First-principles data

Compound, Symmetry, Case, Theory, Result
SnZrGe2Se8, "Pmm2, #25", at 4 gigapascals, DFT (LDA), average DOS within approximately ±0.4 eV of the Fermi level 0.447 states/eV per atom
SrZrO3, "Imma, #74", under biaxial strain of -1.6% in the (001) plane, HSE06@PBE, "calculated direct gap E_g,dir 5.539 eV"